compound  system  functional  d(S-In) of the new bond, product [Å]  d(H-Sb) of the new bond, product [Å]
InSb(110) clean surface  reaction H2S(g) → SH* + H* (dissociative adsorption; SH goes to the In atom and H to the Sb atom) at two bonded surface atoms (bare In and bare Sb), 1.80 nm² cell  r2SCAN+rVV10  2.43  1.75